Simulation summary

ZrTi3Si4 in Pm, No. 6, biaxial ε_∥ = +3%, (100) plane
functional: PBEsol
density of states within about 0.4 eV of the Fermi level: 0.421 states/eV per atom
energy relative to the unstrained cell: 25.01 meV/atom
mean in-plane stress, positive in tension: 8.544 GPa

Co4B3 in C2/c, No. 15
functional: revTPSS
density of states within about 0.4 eV of the Fermi level: 0.945 states/eV per atom
spin polarisation near the Fermi level: -29.13 %
largest spin moment on one atom: 0.380 μB